Simulation summary

Calculations on Hf3MoN2 (Amm2) (with the lattice vectors of Hf3ZrN2) with GGA-PBEsol yield a mean NN distance of 2.197 Å and a mean bond length between the Mo site and its 3 nearest neighbours of 2.205 Å.
Calculations on VCoAg (Imm2) (+3% biaxial strain in the (001) plane, other dimensions held) with GGA-PBE (remark: doubtful) yield a mean NN distance of 2.532 Å, a shortest Co–neighbor distance in the first coordination shell of 2.427 Å and a longest Co bond length in the first coordination shell of 2.427 Å.
Calculations on an ultrathin sheet of AlVSe4 (-0.75% in-plane biaxial strain) with GGA-PBEsol yield a mean NN distance of 2.472 Å, a vertical distance between the top and bottom atoms of 3.072 Å, a shortest V–neighbor distance in the first coordination shell of 2.466 Å and a longest V bond length in the first coordination shell of 2.468 Å.
With PBE+D3(BJ), we obtain for ordered Sb2Se0.5Te2.5 (R-3m) (biaxially strained by -2.25% in the (001) plane, cell otherwise fixed) a mean NN distance of 2.982 Å, a shortest Te–neighbor distance in the first coordination shell of 2.968 Å and a longest Te bond length in the first coordination shell of 3.111 Å.
Calculations on an ultrathin sheet of HfNbS4 (-2% in-plane biaxial strain) with GGA-PBE yield a mean NN distance of 2.489 Å, a vertical distance between the top and bottom atoms of 3.078 Å, a shortest Nb–neighbor distance in the first coordination shell of 2.479 Å and a longest Nb bond length in the first coordination shell of 2.487 Å.
Calculations on Ru3Ir5 (Amm2) (biaxially strained by +2.4% in the (001) plane, cell otherwise fixed) with r²SCAN yield a mean NN distance of 2.728 Å, a shortest Ir–neighbor distance in the first coordination shell of 2.726 Å and a longest Ir bond length in the first coordination shell of 2.802 Å.
With GGA-PBE, we obtain for TlPbI3 (thallium lead iodide) (Cmcm) (shear strain of +4.5% between the [001] and [100] directions) a mean NN distance of 3.306 Å, a shortest I–neighbor distance in the first coordination shell of 3.255 Å and a longest I bond length in the first coordination shell of 3.488 Å.
With GGA-PBE, we obtain for tetragonal tungsten disilicide (I4/mmm) (biaxially strained by -2.25% in the (100) plane, cell otherwise fixed) a mean NN distance of 2.563 Å, a shortest W–neighbor distance in the first coordination shell of 2.570 Å and a longest W bond length in the first coordination shell of 2.597 Å.
With GGA-PBEsol, we obtain for ordered CoGe0.5Si0.5 (P2_1) (shear strain of +0.75% between the [010] and [001] directions) a mean NN distance of 2.320 Å, a shortest Ge–neighbor distance in the first coordination shell of 2.341 Å and a longest Ge bond length in the first coordination shell of 2.813 Å.
Calculations on an ultrathin sheet of ScGe2SbSe5 (-1.5% in-plane biaxial strain) with GGA-PBEsol yield a mean NN distance of 2.716 Å, a vertical distance between the top and bottom atoms of 13.16 Å, a shortest Se–neighbor distance in the first coordination shell of 2.592 Å and a longest Se bond length in the first coordination shell of 2.967 Å.
With GGA-PBEsol, we obtain for MnFeCo (P3m1) (uniaxial ε_[11-20] = +2.4%, ε⊥ = 0) (remark: doubtful) a mean NN distance of 2.407 Å, a shortest Fe–neighbor distance in the first coordination shell of 2.397 Å and a longest Fe bond length in the first coordination shell of 2.478 Å.
Calculations on alpha-Ti (P63/mmc) (+3.6% shear strain between [0001] and [1-100]) with GGA-PBEsol yield a mean NN distance of 2.793 Å, a shortest Ti–neighbor distance in the first coordination shell of 2.793 Å and a longest Ti bond length in the first coordination shell of 2.902 Å.